Computed values

With r2SCAN, we obtain for Cu2ThP2 (P-3m1, no. 164) (remark: without LO-TO splitting) a top optical phonon of 336 cm-1.